First-principles data

r2SCAN+D4 predicts that RbNaZn2P2 [P4mm] has a conduction-band effective mass of 0.19 m0.
r²SCAN predicts that Ag$_{3}$SeO$_{4}$F [P-43m] has a conduction-band effective mass of 0.34 m0.
HSE06 gives InCd$_{2}$AuSe$_{4}$ [Cm] a conduction-band effective mass of 0.08 m0.
SOGGA gives HgTl2PbCl4 [C2/m] a conduction-band effective mass of 0.34 m0.
SOGGA11 predicts that ZnHg$_{2}$SeTe$_{2}$ [Imm2] has a conduction-band effective mass of 0.05 m0.
WC predicts that Y$_{2}$SSeH$_{2}$ [P-3m1] has a conduction-band effective mass of 0.29 m0.
r2SCAN+rVV10 predicts that Cd2Mn3SSe4 [R3m] (remark: not the ground state) has a conduction-band effective mass of 0.09 m0.
r2SCAN+D3(BJ)-ATM gives Ca$_{2}$RbO$_{6}$At [R-3] a conduction-band effective mass of 0.76 m0.
HSE06 gives ordered Cs$_{0.5}$Rb$_{1.5}$Se [P-4m2] a conduction-band effective mass of 0.33 m0.
HSE06 gives wurtzite-kesterite SnZnAg$_{2}$S$_{4}$ a conduction-band effective mass of 0.18 m0.
AM05 predicts that BaRbP [P6$_{3}$/mmc] has a conduction-band effective mass of 0.28 m0.
HSE06 predicts that Hg$_{2}$BeMgTe$_{4}$ [I-42m] has a conduction-band effective mass of 0.11 m0.
LDA gives Na2MoF5 [P4/mmm] (remark: not the ground state; doubtful: the gap is so narrow that the bands may be inverted) a conduction-band effective mass of 0.60 m0.
mBEEF predicts that KInS [P21/m] has a conduction-band effective mass of 0.45 m0.
r²SCAN gives half-Heusler IrTiSb a conduction-band effective mass of 0.66 m0.
r²SCAN predicts that ordered Mg$_{0.8}$Hg$_{0.2}$Se$_{0.4}$Te$_{0.6}$ [Imm2] has a conduction-band effective mass of 0.18 m0.
r²SCAN predicts that AlAgSiTe$_{2}$Se$_{2}$ [C2] (remark: doubtful) has a conduction-band effective mass of 0.63 m0.
SCAN+rVV10 gives AuZrBeLi [F-43m] a conduction-band effective mass of 1.03 m0.
r²SCAN predicts that TlVF$_{3}$ [Pm-3m] has a conduction-band effective mass of 0.43 m0.
PBEsol predicts that GaIn$_{3}$YN$_{5}$ [R3m] (remark: doubtful: the gap is so narrow that the bands may be inverted) has a conduction-band effective mass of 0.07 m0.
LDA gives GaB$_{2}$N$_{2}$P [I-4m2] (remark: doubtful) a conduction-band effective mass of 0.41 m0.
r2SCAN+rVV10 gives ordered Sn$_{0.125}$Si$_{0.875}$C [P-4m2] (remark: doubtful) a conduction-band effective mass of 0.35 m0.
BEEF-vdW gives SnCuYSeS$_{2}$ [Cc] (remark: doubtful) a conduction-band effective mass of 0.86 m0.
HSE06 gives NaSrLaBr6 [P3] (remark: doubtful) a conduction-band effective mass of 1.48 m0.